Formula & Space group & System & Method & Remark & Result \\
\hline
Fe6Ga & R-3m & - & hybrid DFT (HSE06) & doubtful: it includes the strain energy of another functional's geometry & formation energy -0.05 eV per atom \\
InCdSbSe & R3m, rhombohedral & (112̄0) slab, 13.4 Å film & DFT (r2SCAN) & - & VBM depth below vacuum 5.16 eV \\
Mg₂Li₄SiGe & Cmm2, orthorhombic & neutral Mg vacancy (site 3 of 3), 32-atom cell & DFT (r2SCAN) & doubtful: the result may have an error that comes from the set-up or the analysis & mean outward NN displacement Δr around the defect -0.251 Å \\
Sc-Co-Ga compound ScCo₂Ga₃ & Cmcm, orthorhombic & - & DFT (PBEsol) & - & formation energy -0.47 eV per atom \\
Ca-La-Zn compound CaLaZn & I4mm, tetragonal & - & DFT (PBEsol) & - & DOS within ~0.2 eV of E_F 0.817 states/eV per atom; mean magnitude of the group velocity on the Fermi surface 2.912 10⁵ m/s; Hill-averaged shear modulus G_H 21.35 GPa; aggregate Young's modulus Y (VRH) 52.44 GPa; elastic stiffness c11 58.39 GPa; elastic stiffness c12 15.43 GPa \\
bismuth tungsten oxide Bi₂WO₆ & P4₂/mnm, tetragonal & N at the O position (2-fold site), 1 in 24 & DFT (r2SCAN) & - & substitution energy E_sub 4.32 eV \\
Sc-Pd-Ag compound ScPd₅Ag₂ & - & (100) film, about 8 Å thick ({110} on the underlying tetragonal axes), with Zn for the outermost Ag & DFT (PBEsol) & - & WF 4.53 eV \\
copper manganese oxide Cu₆MnO₈ & I4/mmm, tetragonal & Al at the Cu position, 1 in 12 & DFT (r2SCAN) & - & length of lattice vector a 6.418 Å; c lattice constant 9.045 Å; average nearest-neighbor distance at the 4-coordinate dopant site 1.784 Å; ΔV_atom/V_atom 0.531 % \\
AcLaBa₂O₄I₂ & Amm2, orthorhombic & - & DD-RSH-CAM & - & calculated band gap 5.60 eV \\
lanthanum cobalt iridium germanide LaCoIrGe₂ & I4̄m2, tetragonal & - & DFT (r2SCAN) & - & DOS within ~0.4 eV of E_F 0.543 states/eV per atom \\
GaAlAg₂SSe₃ & P1, triclinic & - & DFT-LDA & - & average volume per atom 22.6 Å³ per atom \\
WIn₂TlO₃F₃ & R3, rhombohedral & - & hybrid DFT (HSE06) & - & calculated band gap 3.18 eV \\